Simulation summary

| Compound | Symmetry | Functional | Computed band gap E$_g$ [eV] |
|---|---|---|---|
| Ta$_4$SnC$_2$P | P-6m2 | HSEsol | 0.0 |
| HgCu2S2Te | P3m1 | r2SCAN | 0.0 |
| AlAsSiSe | P3m1 | HISS+SOC | 1.9 |
| CuAl$_6$Ge$_2$ | P-62m | HSE06 | 0.0 |